{"compound": "Mo₃ReS₆Te₂", "space_group": "No. 1", "method": "vdW-DF-cx", "mean density of states in a window of roughly ±0.4 eV centred on E_F [states/eV per atom]": 0.253}
{"compound": "IrCuAl₂", "space_group": "No. 67", "system": "neutral missing iridium atom, 32-atom cell", "method": "DFT (PBEsol)", "mean density of states in a window of roughly ±0.4 eV centred on E_F [states/eV per atom]": 0.198}